Relaxed structures from a DFT study of interstitial Ru at the 90° Shockley partial in Si (Fd-3m)

They can include metastable forms and reference structures, such as a clean host or a free molecule. Learned potentials proposed many of the starting structures, and made any amorphous part.

The defect in the dipole's cell (RuSi576, charge +1, net moment 1 μB), relaxed in r2SCAN:
577
Lattice="18.8602 -18.9094 0.0129 21.0645 18.9094 -0.0214 0 0 15.3992" pbc="T T T"
Si 19.622 -16.152 0.024
Si 21.814 -15.35 0.025
Si 15.066 -12.998 0.011
Si 21.729 -12.992 0.018
Si 17.288 -12.203 0.017
Si 23.916 -12.163 0.017
Si 10.548 -9.854 0.008
Si 17.263 -9.838 0.015
Si 23.896 -9.821 0.014
Si 19.49 -9.052 0.017
Si 19.527 -6.691 0.019
Si 26.13 -6.701 0.007
Si 8.261 -5.88 0.008
Si 15.078 -5.896 0.01
Si 21.757 -5.9 0.018
Si 28.344 -5.943 0.024
Si 28.39 -3.601 0.025
Si 15.179 -3.53 0.012
Si 21.867 -3.541 0.023
Si 3.677 -2.753 0.02
Si 17.457 -2.758 0.018
Si 24.103 -2.748 0.017
Si 17.759 -0.411 0.034
Si 1.052 0.394 0.036
Si 20.006 0.392 0.03
Si 20.259 2.743 0.017
Si 7.333 2.792 0.006
Si 13.739 2.889 0.021
Si 22.504 3.543 0.017
Si 29.314 3.462 0.009
Si 36.214 3.546 0.002
Si 15.949 3.596 0.013
Si 16.013 5.93 0.01
Si 22.612 5.902 0.009
Si 29.352 5.854 -0.002
Si 18.223 6.701 0.003
Si 24.852 6.688 0.008
Si 18.251 9.045 -0.004
Si 11.64 9.062 -0.005
Si 24.889 9.054 0.002
Si 13.858 9.789 0.007
Si 20.454 9.848 -0.003
Si 27.122 9.844 0.003
Si 13.851 12.112 0.016
Si 20.424 12.204 -0.009
Si 27.102 12.216 -0.005
Si 22.63 12.999 -0.007
Si 22.534 15.357 -0.011
Si 30.605 -2.89 0.111
Si 3.328 -0.397 0.088
Si 7.626 0.429 0.076
Si 13.349 0.607 0.27
Si 31.164 -0.637 0.495
Si 11.134 0.614 1.258
Si 33.354 -0.672 1.493
Si 11.724 -3.424 1.809
Si 10.573 2.864 1.763
Si 18.41 -12.995 1.942
Si 25.019 -12.957 1.928
Si 13.891 -12.256 1.933
Si 20.621 -12.2 1.942
Si 13.893 -9.862 1.93
Si 20.598 -9.843 1.939
Si 27.186 -9.817 1.913
Si 16.134 -9.063 1.942
Si 29.4 -9.091 1.934
Si 9.43 -9.037 1.937
Si 22.808 -9.039 1.941
Si 29.404 -6.768 1.941
Si 16.175 -6.686 1.947
Si 22.847 -6.687 1.942
Si 9.438 -6.633 1.929
Si 18.426 -5.907 1.946
Si 25.065 -5.9 1.936
Si 11.691 -5.823 1.87
Si 4.833 -3.53 1.947
Si 25.165 -3.548 1.943
Si 33.784 -2.943 1.863
Si 14.063 -2.704 1.914
Si 27.642 -0.426 1.912
Si 23.395 0.39 1.927
Si 37.651 0.39 1.93
Si 16.965 2.749 1.942
Si 23.62 2.745 1.93
Si 4.067 2.763 1.937
Si 32.703 3.404 1.885
Si 19.19 3.542 1.94
Si 25.899 3.507 1.916
Si 6.22 3.61 1.909
Si 12.707 3.725 1.925
Si 32.711 5.816 1.898
Si 19.295 5.897 1.93
Si 25.979 5.882 1.92
Si 12.731 6.032 1.933
Si 14.948 6.727 1.935
Si 21.517 6.698 1.93
Si 28.232 6.662 1.931
Si 8.337 6.769 1.867
Si 14.956 9.052 1.939
Si 21.554 9.057 1.925
Si 28.259 9.053 1.924
Si 17.157 9.828 1.919
Si 23.777 9.851 1.924
Si 17.128 12.167 1.904
Si 23.755 12.215 1.92
Si 19.311 12.985 1.917
Si 25.978 13.014 1.923
Si 19.212 15.337 1.904
Si 21.395 16.143 1.915
Si 21.045 18.496 1.94
Si 16.289 -16.159 1.951
Si 18.5 -15.353 1.952
Si 31.621 -6.085 1.974
Si 31.637 -3.782 1.988
Si 18.538 -3.543 1.954
Si 27.387 -2.774 1.955
Si 7.057 -2.704 1.956
Si 20.797 -2.749 1.951
Si 14.532 -0.376 2.016
Si 21.099 -0.401 1.952
Si 4.468 0.416 2.002
Si 16.75 0.396 1.971
Si 30.365 2.687 1.982
Si 6.784 -0.338 2.109
Si 29.845 0.369 2.096
Si 11.234 -0.343 3.466
Si 34.128 0.306 3.501
Si 9.463 3.682 3.697
Si 12.775 -9.033 3.846
Si 26.107 -9.039 3.846
Si 12.796 -6.632 3.826
Si 34.836 -3.657 3.827
Si 10.662 -2.649 3.756
Si 36.489 -0.435 3.821
Si 1.088 0.406 3.845
Si 33.904 2.673 3.791
Si 13.682 2.779 3.831
Si 22.624 5.907 3.85
Si 9.446 6.006 3.767
Si 31.593 6.638 3.834
Si 24.867 6.694 3.844
Si 18.239 9.029 3.845
Si 24.907 9.068 3.843
Si 20.445 9.835 3.849
Si 27.146 9.869 3.849
Si 20.416 12.19 3.841
Si 27.146 12.26 3.843
Si 16.031 12.918 3.837
Si 22.621 12.985 3.842
Si 22.519 15.341 3.837
Si 18.109 16.138 3.833
Si 19.638 -16.144 3.87
Si 21.827 -15.336 3.872
Si 15.034 -13.037 3.86
Si 21.734 -12.984 3.865
Si 17.268 -12.229 3.864
Si 23.929 -12.18 3.862
Si 10.547 -9.866 3.859
Si 17.256 -9.859 3.862
Si 23.905 -9.831 3.861
Si 19.486 -9.064 3.863
Si 19.533 -6.701 3.865
Si 26.134 -6.7 3.86
Si 28.349 -5.959 3.867
Si 15.059 -5.873 3.867
Si 21.764 -5.897 3.867
Si 8.323 -5.801 3.862
Si 28.412 -3.623 3.873
Si 15.135 -3.496 3.875
Si 21.887 -3.54 3.871
Si 8.312 -3.386 3.854
Si 30.631 -2.924 3.924
Si 3.654 -2.764 3.862
Si 17.43 -2.746 3.874
Si 24.126 -2.74 3.874
Si 3.323 -0.405 3.871
Si 17.73 -0.397 3.929
Si 24.434 -0.393 3.893
Si 13.431 0.422 3.906
Si 20.002 0.395 3.883
Si 26.713 0.39 3.898
Si 20.27 2.746 3.861
Si 26.976 2.742 3.877
Si 7.289 2.893 3.859
Si 15.899 3.546 3.861
Si 22.518 3.544 3.852
Si 29.271 3.499 3.916
Si 36.167 3.497 3.856
Si 15.991 5.897 3.86
Si 29.334 5.875 3.88
Si 18.206 6.68 3.853
Si 11.639 6.767 3.854
Si 11.637 9.087 3.859
Si 13.859 9.798 3.873
Si 13.849 12.118 3.895
Si 30.801 -0.607 3.982
Si 7.699 0.603 4.124
Ru 32.156 0.969 4.863
Si 9.904 0.606 5.125
Si 10.44 2.85 5.63
Si 11.714 -3.435 5.741
Si 37.667 0.386 5.714
Si 8.355 6.751 5.716
Si 21.085 18.504 5.737
Si 16.284 -16.164 5.796
Si 18.497 -15.357 5.791
Si 18.407 -12.997 5.79
Si 25.02 -12.941 5.798
Si 13.9 -12.249 5.783
Si 20.62 -12.201 5.79
Si 13.895 -9.858 5.77
Si 20.598 -9.841 5.789
Si 27.198 -9.824 5.763
Si 16.137 -9.067 5.783
Si 29.403 -9.061 5.792
Si 9.426 -9.045 5.785
Si 22.811 -9.037 5.784
Si 16.178 -6.694 5.78
Si 22.854 -6.682 5.789
Si 29.408 -6.735 5.803
Si 9.435 -6.643 5.783
Si 31.619 -6.016 5.835
Si 18.427 -5.914 5.785
Si 25.076 -5.888 5.786
Si 11.684 -5.832 5.763
Si 18.541 -3.553 5.785
Si 4.819 -3.548 5.777
Si 25.193 -3.533 5.795
Si 33.775 -2.882 5.767
Si 20.795 -2.753 5.787
Si 27.435 -2.768 5.812
Si 7.028 -2.707 5.77
Si 14.023 -2.698 5.822
Si 33.548 -0.557 5.756
Si 21.077 -0.403 5.794
Si 27.881 -0.435 5.808
Si 4.314 0.41 5.819
Si 23.318 0.408 5.784
Si 16.953 2.743 5.788
Si 4.074 2.775 5.783
Si 23.593 2.759 5.788
Si 32.769 3.42 5.826
Si 19.186 3.534 5.781
Si 25.859 3.546 5.792
Si 6.231 3.633 5.802
Si 12.654 3.579 5.757
Si 32.724 5.826 5.758
Si 12.699 5.923 5.764
Si 19.293 5.893 5.778
Si 25.961 5.909 5.782
Si 14.914 6.683 5.785
Si 21.519 6.688 5.776
Si 28.216 6.678 5.801
Si 14.939 9.021 5.795
Si 21.555 9.048 5.771
Si 28.252 9.061 5.782
Si 17.147 9.802 5.771
Si 23.778 9.838 5.77
Si 17.129 12.142 5.761
Si 23.752 12.202 5.764
Si 19.31 12.978 5.765
Si 25.972 12.998 5.766
Si 19.219 15.334 5.759
Si 21.403 16.144 5.761
Si 31.618 -3.69 5.884
Si 6.523 -0.373 5.883
Si 16.593 0.401 5.852
Si 30.428 2.687 5.851
Si 14.269 -0.338 5.951
Si 30.241 0.316 6.26
Si 9.812 -0.374 7.311
Si 10.412 -2.681 7.597
Si 34.544 0.367 7.625
Si 9.46 3.675 7.589
Si 9.438 5.998 7.643
Si 19.633 -16.151 7.716
Si 21.822 -15.347 7.718
Si 15.059 -13.001 7.713
Si 21.733 -12.99 7.714
Si 17.284 -12.204 7.715
Si 23.919 -12.16 7.714
Si 10.546 -9.867 7.709
Si 17.26 -9.84 7.712
Si 23.899 -9.818 7.712
Si 12.781 -9.057 7.696
Si 19.489 -9.053 7.713
Si 26.106 -9.039 7.688
Si 12.816 -6.67 7.674
Si 19.526 -6.693 7.714
Si 26.133 -6.7 7.709
Si 8.261 -5.88 7.707
Si 15.073 -5.901 7.707
Si 21.757 -5.9 7.712
Si 28.346 -5.949 7.732
Si 34.842 -3.671 7.693
Si 8.188 -3.507 7.697
Si 15.175 -3.534 7.707
Si 21.869 -3.544 7.713
Si 3.681 -2.754 7.715
Si 17.451 -2.761 7.709
Si 24.105 -2.747 7.71
Si 17.747 -0.412 7.717
Si 24.386 -0.399 7.694
Si 36.746 -0.433 7.69
Si 1.074 0.396 7.722
Si 19.988 0.394 7.702
Si 26.658 0.382 7.662
Si 20.257 2.744 7.711
Si 26.965 2.729 7.711
Si 34.007 2.692 7.723
Si 7.335 2.792 7.702
Si 13.74 2.89 7.719
Si 22.502 3.547 7.714
Si 36.216 3.547 7.71
Si 15.951 3.596 7.71
Si 16.014 5.93 7.709
Si 22.612 5.905 7.707
Si 29.337 5.853 7.725
Si 31.59 6.635 7.694
Si 11.643 6.738 7.683
Si 18.224 6.701 7.703
Si 24.852 6.688 7.711
Si 18.251 9.047 7.7
Si 11.643 9.061 7.689
Si 24.889 9.053 7.702
Si 13.852 9.811 7.72
Si 20.456 9.845 7.696
Si 27.123 9.837 7.71
Si 13.839 12.142 7.75
Si 20.427 12.199 7.691
Si 27.103 12.212 7.697
Si 16.038 12.908 7.687
Si 22.633 12.996 7.69
Si 22.539 15.354 7.687
Si 18.126 16.116 7.693
Si 28.402 -3.609 7.759
Si 3.343 -0.396 7.776
Si 7.627 0.429 7.772
Si 29.267 3.463 7.783
Si 30.608 -2.895 7.851
Si 13.349 0.608 7.967
Si 31.026 -0.639 8.35
Si 11.134 0.614 8.958
Si 33.284 -0.61 9.304
Si 11.724 -3.425 9.507
Si 10.573 2.865 9.462
Si 16.322 -16.148 9.643
Si 18.522 -15.344 9.643
Si 18.417 -12.988 9.637
Si 25.019 -12.959 9.625
Si 13.889 -12.257 9.636
Si 20.626 -12.197 9.637
Si 13.891 -9.864 9.628
Si 20.597 -9.842 9.635
Si 27.186 -9.821 9.61
Si 16.132 -9.065 9.64
Si 29.406 -9.105 9.629
Si 9.428 -9.04 9.637
Si 22.806 -9.042 9.638
Si 29.407 -6.786 9.64
Si 16.171 -6.688 9.643
Si 22.837 -6.692 9.638
Si 9.437 -6.634 9.627
Si 18.42 -5.91 9.641
Si 25.052 -5.911 9.633
Si 11.69 -5.824 9.569
Si 25.142 -3.559 9.641
Si 4.836 -3.529 9.644
Si 18.528 -3.547 9.645
Si 33.744 -2.893 9.601
Si 20.781 -2.754 9.638
Si 14.063 -2.705 9.612
Si 21.028 -0.4 9.639
Si 27.561 -0.423 9.642
Si 23.283 0.403 9.615
Si 37.733 0.405 9.623
Si 16.965 2.746 9.639
Si 4.069 2.762 9.633
Si 23.595 2.751 9.64
Si 32.715 3.382 9.628
Si 19.19 3.539 9.638
Si 6.221 3.608 9.606
Si 12.708 3.725 9.624
Si 32.711 5.799 9.611
Si 19.296 5.893 9.629
Si 25.969 5.891 9.636
Si 12.731 6.032 9.631
Si 14.949 6.725 9.633
Si 21.516 6.697 9.63
Si 8.338 6.766 9.564
Si 28.26 9.045 9.636
Si 14.958 9.051 9.64
Si 21.556 9.056 9.624
Si 17.158 9.828 9.627
Si 23.778 9.851 9.624
Si 17.132 12.168 9.624
Si 23.758 12.215 9.619
Si 19.319 12.978 9.619
Si 25.98 13.015 9.621
Si 19.229 15.327 9.615
Si 21.408 16.141 9.614
Si 21.097 18.499 9.627
Si 31.603 -6.033 9.712
Si 27.355 -2.785 9.669
Si 7.06 -2.703 9.654
Si 14.532 -0.376 9.713
Si 4.475 0.416 9.697
Si 16.752 0.393 9.666
Si 30.366 2.63 9.723
Si 25.876 3.521 9.653
Si 28.23 6.649 9.663
Si 31.587 -3.712 9.78
Si 6.788 -0.337 9.806
Si 29.76 0.325 10.038
Si 11.235 -0.342 11.168
Si 34.254 0.335 11.301
Si 9.461 3.681 11.397
Si 26.088 -9.072 11.543
Si 12.776 -9.03 11.545
Si 12.796 -6.631 11.525
Si 34.823 -3.614 11.55
Si 10.664 -2.649 11.456
Si 36.567 -0.424 11.466
Si 1.112 0.408 11.546
Si 26.495 0.375 11.539
Si 33.982 2.698 11.511
Si 13.682 2.778 11.531
Si 36.205 3.531 11.533
Si 9.444 6.005 11.467
Si 31.6 6.639 11.543
Si 18.244 9.021 11.545
Si 24.904 9.074 11.548
Si 20.447 9.831 11.55
Si 20.423 12.186 11.543
Si 27.146 12.264 11.543
Si 16.025 12.948 11.543
Si 22.626 12.985 11.542
Si 22.53 15.341 11.536
Si 18.114 16.141 11.525
Si 19.644 -16.145 11.569
Si 21.828 -15.341 11.571
Si 15.06 -13.012 11.555
Si 21.729 -12.991 11.564
Si 17.284 -12.214 11.56
Si 23.922 -12.195 11.56
Si 10.546 -9.866 11.557
Si 23.888 -9.852 11.559
Si 17.262 -9.85 11.56
Si 19.488 -9.062 11.561
Si 19.524 -6.702 11.562
Si 26.093 -6.745 11.556
Si 28.308 -6.045 11.557
Si 15.06 -5.872 11.566
Si 21.749 -5.907 11.563
Si 8.324 -5.799 11.561
Si 28.328 -3.738 11.569
Si 21.852 -3.552 11.563
Si 15.135 -3.495 11.574
Si 8.313 -3.384 11.553
Si 3.662 -2.762 11.561
Si 24.076 -2.759 11.562
Si 17.43 -2.748 11.574
Si 3.339 -0.403 11.571
Si 17.719 -0.398 11.634
Si 24.282 -0.404 11.56
Si 13.435 0.421 11.608
Si 19.984 0.395 11.595
Si 20.261 2.745 11.565
Si 26.969 2.705 11.591
Si 7.286 2.893 11.559
Si 15.901 3.54 11.56
Si 22.505 3.549 11.562
Si 29.347 5.83 11.604
Si 15.993 5.889 11.556
Si 22.618 5.911 11.555
Si 18.208 6.673 11.553
Si 24.86 6.702 11.555
Si 11.639 6.765 11.554
Si 11.639 9.083 11.56
Si 13.86 9.797 11.57
Si 27.143 9.875 11.551
Si 13.853 12.117 11.595
Si 30.464 -2.883 11.704
Si 29.307 3.429 11.665
Si 7.695 0.603 11.826
Si 29.889 -0.637 12.215
Si 9.901 0.605 12.826
Si 27.697 -0.615 13.266
Si 33.432 -0.438 13.32
Si 10.438 2.849 13.331
Si 11.716 -3.434 13.442
Si 33.711 -2.802 13.449
Si 37.698 0.394 13.391
Si 8.351 6.745 13.417
Si 17.134 12.141 13.447
Si 19.229 15.338 13.448
Si 21.101 18.508 13.432
Si 16.294 -16.158 13.484
Si 18.501 -15.357 13.492
Si 18.408 -12.998 13.49
Si 25.016 -12.945 13.5
Si 13.938 -12.205 13.479
Si 20.617 -12.209 13.491
Si 20.586 -9.853 13.49
Si 13.916 -9.829 13.469
Si 27.192 -9.832 13.463
Si 22.794 -9.061 13.485
Si 29.399 -9.073 13.494
Si 9.427 -9.04 13.482
Si 16.152 -9.048 13.483
Si 29.401 -6.751 13.501
Si 16.186 -6.681 13.482
Si 22.819 -6.715 13.489
Si 9.436 -6.64 13.482
Si 31.61 -6.025 13.522
Si 18.432 -5.907 13.488
Si 25.03 -5.945 13.483
Si 11.686 -5.831 13.464
Si 25.091 -3.61 13.49
Si 4.819 -3.544 13.479
Si 18.541 -3.549 13.489
Si 27.298 -2.9 13.475
Si 20.791 -2.753 13.493
Si 7.029 -2.705 13.472
Si 14.027 -2.698 13.524
Si 21.063 -0.403 13.51
Si 4.308 0.409 13.529
Si 23.295 0.407 13.503
Si 16.951 2.742 13.491
Si 4.069 2.773 13.487
Si 23.59 2.757 13.49
Si 19.184 3.531 13.488
Si 25.859 3.539 13.489
Si 32.851 3.513 13.464
Si 6.227 3.629 13.505
Si 12.652 3.578 13.458
Si 12.698 5.923 13.466
Si 19.293 5.889 13.48
Si 25.963 5.905 13.481
Si 32.781 5.886 13.46
Si 14.916 6.674 13.479
Si 21.516 6.689 13.48
Si 28.217 6.681 13.493
Si 14.945 9.008 13.484
Si 21.554 9.049 13.475
Si 28.254 9.064 13.477
Si 17.149 9.8 13.464
Si 23.776 9.843 13.474
Si 23.751 12.206 13.467
Si 19.313 12.981 13.46
Si 25.971 13.003 13.467
Si 21.411 16.147 13.456
Si 31.592 -3.704 13.559
Si 6.52 -0.373 13.59
Si 16.598 0.4 13.563
Si 30.627 2.689 13.561
Si 14.272 -0.338 13.656
Si 31.262 0.381 13.768
Si 9.811 -0.374 15.013
Si 34.534 0.373 15.196
Si 34.84 -3.663 15.329
Si 10.412 -2.681 15.298
Si 36.729 -0.421 15.343
Si 26.773 0.345 15.277
Si 9.459 3.675 15.291
Si 9.436 5.997 15.345
Si 12.787 -9.05 15.396
Si 26.105 -9.041 15.39
Si 12.82 -6.665 15.376
Si 8.188 -3.507 15.398
Si 24.46 -0.404 15.365
Si 27.013 2.708 15.37
Si 34.007 2.7 15.384
Si 11.64 6.738 15.386
Si 31.602 6.656 15.378
Si 16.037 12.913 15.36
Si 18.121 16.126 15.366
